tetragonal RbLiBr2 (space group P4/nmm, #129), tellurium replacing bromine (6-fold site), 1 out of 16; DFT (r2SCAN); unit-cell parameter a: 5.084 Å; lattice parameter c: 9.741 Å; volume change per atom: 1.688 %
SrZnGa (space group P63/mmc), (11-20) surface, 6.8 Å film; hybrid DFT (HSE06); work function Φ: 3.18 eV
monoclinic HgGeSe (space group P21/m, #11), (0 1 0) surface, slab thickness = 4.0 Å; DFT (LDA) (remark: doubtful: it includes the strain energy of another functional's geometry); surface energy: 0.36 J/m²
tetragonal SrCa5Zn4 (space group P4/mmm, #123), (1 0 1) surface, slab thickness = 10.8 Å; r2SCAN+rVV10 (remark: doubtful: it includes the strain energy of another functional's geometry); surface energy: 0.86 J/m²
orthorhombic Ba2SiSe4 (space group Ama2, #40); hybrid DFT (HSE06); theoretical largest gap near EF: 3.527 eV; theoretical occupied-unoccupied gap: 3.527 eV
D019 Ti3Sn, (0001) surface, slab thickness = 4.7 Å; DFT (r2SCAN); surface energy: 1.65 J/m²
MgY2Al (space group P4/mmm); AM05; density of states within about 0.4 eV of the Fermi energy: 0.739 states/eV per atom
monoclinic In8AlGaP4Sb6 (space group C2, #5); DFT (r2SCAN); average distance from Al to its 4 nearest neighbors: 2.577 Å; average distance from Ga to its 4 nearest neighbors: 2.582 Å